r²SCAN run on alpha-lithium metagallate finished: me* = 0.43 m_e
r²SCAN run on KLuO2 (space group R-3m) finished: me* = 0.59 m_e